Calculated properties

Compound	System	Theory	Remark	Result
bare TiN(100) slab	tricarbonyl(trimethylenemethane)ruthenium adsorbed on a full inhibitor layer of phenol (bound by phenol → C6H5O* + ½ H2; 5.6 per nm²), less one molecule per cell,, at a gas pressure of 10 Pa, in a 1.78 nm² simulation cell	transition-state theory on rev-vdW-DF2//r2SCAN+rVV10	not checked against measurements; with estimated vibrations	log10 of the equilibrium fractional coverage by the intact molecule at 250 °C, ignoring reactions -7.6
bare Cu(111)	bis(ethylcyclopentadienyl)ruthenium adsorbed on a full inhibitor layer of (dimethylamino)dimethyl(octyl)silane (bound by SiMe2(nOct)(NMe2) → SiC12H28N* + ½ H2; 1.3 per nm²), less one molecule per cell,, 1.48 nm² cell, gas at 10 Pa	transition-state theory on r2SCAN+rVV10	not checked against measurements; with estimated vibrations	log10 of the equilibrium fractional coverage by the intact molecule at 250 °C, ignoring reactions -2.0
W (110), bare	MoCl5 adsorbed on a full inhibitor layer of FC6H4NH2 (bound by FC6H4NH2 → C6H5NF* + ½ H2; 2.7 per nm²), less one molecule per cell,, at a gas pressure of 10 Pa, in a 1.48 nm² simulation cell	transition-state theory on rev-vdW-DF2//r2SCAN+rVV10	not checked against measurements; with estimated vibrations	log10 of the equilibrium fractional coverage by the intact molecule at 400 °C, ignoring reactions 0.0
a-MoO₃ with 4.1 OH/nm² (Mo native oxide model)	bis(ethylcyclopentadienyl)ruthenium adsorbed on a full inhibitor layer of ethanol (bound by EtOH + OH* → C2H5O* + H2O; 3.4 per nm²), at a gas pressure of 10 Pa, in a 1.46 nm² simulation cell	transition-state theory on HSE06-D3(BJ)//r2SCAN+rVV10	not checked against measurements; its electronic state is in doubt; one patch of a glass that a learned potential made; with estimated vibrations	log10 of the equilibrium fractional coverage by the intact molecule at 250 °C, ignoring reactions -5.9